Crystal & Case & Theory & Remark & Result \\
\hline
a 4-atom In cluster on bare rutile TiO2(110) & lowest form found, unreacted with the surface & r²SCAN+rVV10 & this method missed its lab check; a larger cell may hold a lower, longer shape; depends on the slab's thickness & energy released per atom when isolated adatoms aggregate into the cluster (positive if exothermic) -0.32 eV; energy to remove one atom from the cluster as an isolated adatom -0.53 eV; per-atom atomization energy of the supported cluster, to free atoms and the bare surface 2.40 eV; fragmentation energy, N → 2 + 2 atoms, both fragments adsorbed -0.57 eV \\
non-crystalline InGaZnO4 & O atom (neighbours Ga at 1.82 Å (which has 4 O), Ga at 1.86 Å (4 O), In at 2.23 Å (6 O); 2.54 Å from the defect) at an O vacancy with one H 2.3 Å away (charge +1; as H on metal; the missing O was bonded to 1 In, 1 Ga and 2 Zn; the metals nearest to the vacant site are Ga at 2.0 Å, Zn at 2.2 Å, Zn at 2.4 Å, In at 3.0 Å and Ga at 3.1 Å) & HSE06 ΔSCF on r²SCAN geometries & not checked against measurements; a learned potential made the glass; without the cell's charged background, about 0.2 eV higher per unit of positive charge & O 1s binding energy relative to the average for oxygen in the defect-free film 0.54 eV \\